Calculated properties

r2SCAN+rVV10 predicts that the reaction O-SnMe3* + H2O → O-SnMe2(OH)* + CH4 (co-reactant's ligand exchange; following O-H* + SnMe4 → O-SnMe3* + CH4; the grafted Sn is bonded to one O of the surface) on hydroxylated wurtzite ZnO(0001) surface with a bridging OH density of 5.6 nm⁻² (cell cross-section 1.08 nm² parallel to the surface) (remark: the polar slab has an unscreened field; the saddle covers only a later part of the step) has a Sn-O distance at the transition state (a bond that the reaction forms) of 2.07 Å, a H-O distance at the transition state (a bond that the reaction forms) of 0.99 Å, a H-C distance at the transition state (a bond that the reaction forms) of 1.45 Å, a O-H distance at the transition state (a bond that the reaction breaks, shorter of two) of 1.21 Å, a O-H distance at the transition state (a bond that the reaction breaks, longer of two) of 2.90 Å and a Sn-C distance at the transition state (a bond that the reaction breaks) of 2.53 Å.

DD-r2SCAN predicts that a zinc divacancy (v_{Zn}–v_{Zn}) in zincblende zinc monoselenide (F4̄3m) (energetically preferred configuration in each charge state) (remark: the pair may not be bound; not checked against measurements) has a relaxation volume (charge -4, Fermi level at the valence band top) of -15.8 Å³, a relaxation volume (charge -4, Fermi level at the conduction band bottom) of -60.6 Å³, a slope of the formation energy with tensile biaxial strain in the (001) plane (charge -4, Fermi level at the valence band top, minimum over orientations) of 50 meV/%, a slope of the formation energy with tensile biaxial strain in the (001) plane (charge -4, Fermi level at the valence band top, maximum over orientations) of 63 meV/%, a slope of the formation energy with tensile strain under uniaxial stress along [110] (charge -4, Fermi level at the valence band top, minimum over orientations) of 25 meV/% and a slope of the formation energy with tensile strain under uniaxial stress along [110] (charge -4, Fermi level at the valence band top, maximum over orientations) of 36 meV/%.

HSE06//r2SCAN+rVV10 gives the removal of one surface atom as CO(g) on diamond(100)-(2×1), with one H on each dimer atom, after adsorbing 1.0 O per nm² (simulation cell with a 1.01 nm² cross-section parallel to the surface) (remark: not checked against measurements; a rebuilt layer, which a real surface needn't reach; an upper bound) a removal energy (at the easiest site found, with any ligands taken from the surface) of 4.26 eV.

harmonic transition-state theory on r2SCAN+rVV10//rev-vdW-DF2 predicts that the elementary step H₂O* → OH* + H* on C₆H₆-covered Mo(321) with 1.2 preadsorbed C₆H₆ per nm² (1.67 nm² of surface per periodic cell) (remark: the same calculation in rev-vdW-DF2 missed its lab check on clean surfaces' barriers; any barrier to entering the layer is left out) has a log10 of the reaction probability per collision from the gas (300 °C, if the layer doesn't block it) of 0.0.

PBE0-D3(BJ)/SMD//B3LYP-D4 predicts that F⁻ attack on a Ge(SiH₃)₃-OH cluster representing SiGe with Ge–O bond rupture in aqueous medium (associative attack at 1 molar etchant, with 3 more water molecules included explicitly) (remark: this method missed its lab check) has a Gibbs energy of the reactant complex relative to the separated reactants (25 °C) of 24.0 kJ/mol, a Gibbs energy of the first intermediate relative to the separated reactants (adduct, 25 °C) of 42.8 kJ/mol, a Gibbs energy of the second intermediate relative to the separated reactants (adduct, 25 °C) of 76.0 kJ/mol and a Gibbs energy of the product complex relative to the separated reactants (25 °C) of 83.5 kJ/mol.

r2SCAN+rVV10 predicts that the etch step I(g) → I (on its neighbour Si and a further Si), with the surface's Si-Si parted (the first reaction of I• near the Si-Si back bond of (*Si)2(*SiH)SiI) on Si(100)-(2×1) slab fully H-capped at the dimers, one H per dimer atom (simulation cell with a 1.18 nm² cross-section parallel to the surface) (remark: not checked against measurements; without the halogen atom's spin-orbit coupling) has a reaction energy (from the separated reactants to the product) of -0.42 eV.

HSE06 ΔSCF on r2SCAN+rVV10 geometries gives a C atom (in C2H3O2; bonded to 2 O and C) of the adsorbed product of the step OH* + AcOH → OAc* + H2O on hydroxylated β-Ga₂O₃(010) surface with 5.8 terminal and 5.8 bridging OH groups per nm² (at a coverage of 0.73/nm²) (remark: its lab check passed, but had no case like this; the product may have lower forms; less sure, as electrons probably drifted into a level that the hole pulls down) a core-level C 1s binding energy (from the vacuum level of the adsorbate-free surface, calibrated to one measured line) of 294.12 eV.

PBEsol on HSE06 geometries gives the complex formed by Si at the Hf position and W at the Hf position (Si_{Hf}–W_{Hf}) in monoclinic hafnium(IV) oxide (charge 0, spin 1, about C1 symmetry, nucleus: O with 1 W at 2.05 Å and 2 Hf at 2.07 to 2.13 Å, 2.05 Å from the atom with the most spin) an isotropic ¹⁷O hyperfine coupling a of 2.74 MHz, an axial ¹⁷O hyperfine coupling b (A∥ = a + 2b) of 2.04 MHz, a quadrupole coupling eQVzz/h of ¹⁷O of -2.65 MHz and a net spin on the atom (in its Voronoi cell) of 0.064 electrons.

HSE06 predicts that a regular Si-O bond near the interface of SiO2 on relaxed Si0.25Ge0.75(001) (2.1 Å into the amorphous SiO2 from interface 1, total charge 0, reaction: among the atoms of Si-O + H2, a step that breaks Si-O and H-H and forms Si-H and O-H) (remark: one path at one site in one model; a more direct path may be much lower; not checked against measurements) has a forward barrier of 3.03 eV and a reverse barrier of 1.22 eV.

harmonic transition-state theory on RPBE//rev-vdW-DF2 predicts that the reaction Ni(PF3)4* → Ni(PF3)3* + PF3* on Al/Ni-terminated NiAl(110) precovered with 4.9 C2H5 per nm² (1.64 nm² cell) (remark: no saddle was found on the path; may be too fast, as any rise to the separated fragments isn't counted) has a log10 of the reaction probability per collision from the gas (300 °C, if the layer doesn't block it) of -17.7.

HSE06 predicts that N in an interstitial position (Nᵢ) in monoclinic zirconium(IV) oxide (P2₁/c) (total magnetic moment 1 μB for q = -2 and 0 μB for q = -3) (remark: one charge is never the lowest (negative U); the carrier changes its orbital on the way; the host also self-traps holes; such barriers missed their lab check, and real ones can be far lower) has a Marcus capture barrier (hole capture at charge -3) of 0.20 eV.

optB88-vdW//rev-vdW-DF2 predicts that H abstraction from adsorbed Ru(chd)(CO)₃, giving Ru(cyclo[CH₂CHCHCHCHCH])(CO)₃* and H*, on ruthenium(0001) bearing a CO precoverage of 3.8 nm⁻² (1.59 nm² cell, chd: 1,3-cyclohexadiene) (remark: the same calculation in rev-vdW-DF2 missed its lab check on clean surfaces' barriers; it binds differently on the clean surface) has an energy of the transition state less that on the clean surface, both relative to the gas of 0.37 eV.